We ran B2GP-PLYP-D3(BJ)//ωB97X-D3(BJ) on the gas-phase dissociative electron attachment e⁻ + SbCl2I → SbCl2 + I⁻ (remark: not checked against measurements) and found that its thermochemical threshold energy at 0 K is -0.74 eV. When the gas-phase dissociative ionization e⁻ + AlMe(OiPr) → AlMe⁺ + OiPr + 2 e⁻ is calculated with B2GP-PLYP-D3(BJ)//ωB97X-D3(BJ) (remark: not checked against measurements), the thermochemical threshold energy at 0 K is 11.19 eV. We ran B2GP-PLYP-D3(BJ)//ωB97X-D3(BJ) on the gas-phase dissociative electron attachment e⁻ + SnH(OMe)2 → Sn(OMe)2 + H⁻ (remark: not checked against measurements) and found that its thermochemical threshold energy at 0 K is 0.25 eV. When the gas-phase electron-impact dissociative ionization Ge(CF3) + e⁻ → CF3⁺ + Ge + 2e⁻ is calculated with PBE0-D3(BJ)//ωB97X-D3(BJ) (remark: not checked against measurements; an atom's spin-orbit lowering may be too small), the thermochemical threshold energy at 0 K is 11.56 eV. We ran r2SCAN-D4//ωB97X-D3(BJ) on the gas-phase dissociative electron attachment e⁻ + Zr(CF3)(OMe)3 → Zr(CF3)(OMe)2⁻ (rearranged) + OCH3 (remark: not checked against measurements) and found that its thermochemical threshold energy at 0 K is 1.71 eV. We ran PBE0-D3(BJ)//ωB97X-D3(BJ) on the gas-phase ion-pair formation e⁻ + SiF(OH) → Si(OH)⁺ + F⁻ + e⁻ (remark: not checked against measurements) and found that its thermochemical threshold energy at 0 K is 9.87 eV. We ran ωB97M-V//ωB97X-D3(BJ) on the gas-phase dissociative ionization e⁻ + Hacac → CH3C(O)CHC(CH2)OH + H⁺ + 2 e⁻ (parent molecule: acetylacetone (enol)) and found that its thermochemical threshold energy at 0 K is 17.34 eV. When the Sn⁺ + OAc⁻ ion-pair channel in electron collisions with gas-phase Sn(OAc) is calculated with r2SCAN-D4//ωB97X-D3(BJ) (remark: not checked against measurements), the thermochemical threshold energy at 0 K is 8.23 eV. We ran r2SCAN-D4//ωB97X-D3(BJ) on cleavage of the TeH–vinyl bond upon electron attachment to the isolated molecule to give the TeH⁻ anion and C2H3 (remark: not checked against measurements) and found that its thermochemical threshold energy at 0 K is 0.42 eV. When the gas-phase ion-pair formation e⁻ + SiH2(NMe2) → SiH2⁻ + NMe2⁺ + e⁻ is calculated with ωB97M-V//ωB97X-D3(BJ) (remark: not checked against measurements; a ground state's spin is unsure; the ion is taken intact, though it has a lower isomer), the thermochemical threshold energy at 0 K is 10.70 eV. We ran CCSD(T)//ωB97X-D3(BJ) on the gas-phase dissociative electron attachment e⁻ + nPrOH → C2H5 + CH2OH⁻ (parent molecule: 1-propanol) (remark: not checked against measurements) and found that its thermochemical threshold energy at 0 K is 3.83 eV. When the gas-phase dissociative electron attachment e⁻ + Te(SiMe3)2 → Te(SiMe3)⁻ + SiMe3 is calculated with PBE0-D3(BJ)//ωB97X-D3(BJ) (remark: not checked against measurements), the thermochemical threshold energy at 0 K is 0.81 eV.